First-principles data

According to r²SCAN, Sb_Si in GaPtSi (F-43m, cubic) (1-in-8 replacement) has a DOS near EF (about ±0.4 eV) of 0.280 states/eV per atom.
At the GGA-PBEsol level, neutral V_Fe in Al2FeMgRh4 (P4/mmm, tetragonal) (32-atom simulation cell) shows a DOS near EF (about ±0.4 eV) of 0.438 states/eV per atom, a spin polarization near the Fermi level of 7.71 %, a total magnetization of the cell of 12.38 μB and a largest local magnetic moment (spin contribution) of 3.180 μB.
According to r²SCAN+SOC, Ga substituting for Ti in Ti3Se4 (P63/m) (8.33% Ga) has a DOS near EF (about ±0.4 eV) of 0.654 states/eV per atom.
According to GGA-PBEsol, Au_Ir in Al6CoCu2Ir (P3m1, trigonal) (1-in-4 replacement) has a DOS near EF (about ±0.4 eV) of 0.256 states/eV per atom.
At the HSE level, Ge2MgRu2 (I4/mmm, tetragonal) shows a DOS near EF (about ±0.4 eV) of 0.190 states/eV per atom.
At the HISS level, Mo_Nb in CNb2 (Pbcn, orthorhombic) (1-in-16 replacement) shows a DOS near EF (about ±0.4 eV) of 0.267 states/eV per atom.
At the GGA-PBEsol level, Cd2N27Sc25 (Immm, orthorhombic) (dopants on nearby sites) shows a DOS near EF (about ±0.4 eV) of 0.208 states/eV per atom and a pair interaction energy (negative = attractive) of 0.055 eV.
According to r²SCAN, La4O4PbSn3 (I4mm, tetragonal) (remark: doubtful) has a DOS near EF (about ±0.4 eV) of 0.241 states/eV per atom.